First-principles data

Q: What does r2SCAN meta-GGA give for an O vacancy (charge +1; the missing O was bonded to 1 In, 1 Ga and 2 Zn; nearest metals Ga at 1.8 Å, Zn at 2.0 Å, In at 2.3 Å, Zn at 2.6 Å and Ga at 3.5 Å) in InGaZnO4 (amorphous, low density, 5.53 g/cm³) (remark: not checked against measurements; a learned potential made the glass; this form is never the stable one in HSE06)?
A: The RMS field spread σB of the whole In, Ga and H EPR hyperfine pattern about its center of gravity is 59.9 mT, the RMS field spread σB of the whole In, Ga and H EPR hyperfine pattern about its center of gravity (largest single-nucleus contribution excluded) is 36.8 mT and the PR_spin (fraction of cell, ≈170 atoms) is 0.081.